DFT results

| crystal | symmetry | theory | C44 [GPa] | VRH Poisson's ratio | empirically estimated Vickers hardness [GPa] | aggregate compressional wave velocity VP [km/s] | polycrystalline transverse sound velocity [km/s] | Debye temperature from elastic constants [K] |
|---|---|---|---|---|---|---|---|---|
| Ga6P3AsSb2 | P3m1 | r2SCAN meta-GGA | 39.07 | 0.241 | 6.462 | 5.062 | 2.955 | 341.0 |